Computed values

Crystal & Space group & Theory & Relative energy E_rel (reference: P21/c structure) [meV per atom] \\
\hline
zirconium oxide (ZrO2) & Pca21 & rigid-ion Morse (force field) & -5.28 \\